{"compound": "2×1-reconstructed Si0.5Ge0.5(100) surface, one F per dimer atom", "system": "etch step F2(g) → F (on a further Ge and a further Ge) + F (on its neighbour Si), with the surface's Ge-Ge parted (the first reaction of F2 near the Ge-Si back bond of (*Si)2GeF2; once the site has reacted with 1 F2), bonded neighbors of one Ge in the initial state: F (1.72 Å), F (1.77 Å), Si (2.39 Å), Si (2.40 Å), lateral cell area 1.22 nm²", "method": "r2SCAN+rVV10", "remark": "one random arrangement of the alloy", "zero-point vibrational energy correction to the adsorption energy before reaction [eV]": 0.03, "zero-point vibrational energy correction to the reaction energy, separated reactants to product [eV]": 0.04}
{"compound": "Si(111), with one H on each top Si atom", "system": "etch step (*Si)3SiCl + HCl(g) → (*Si)2SiCl2 + *SiH (HCl breaking the Si-Si back bond), 1.15 nm² cell", "method": "r2SCAN+rVV10", "zero-point vibrational energy correction to the adsorption energy before reaction [eV]": 0.03}